First-principles data

Calculations on Sc₂Ni₂BiSb in #160 with DFT-HSE06 yield a calculated largest E_g near the Fermi energy of 0.328 eV and a calculated ε(lowest unoccupied) − ε(highest occupied) of 0.328 eV.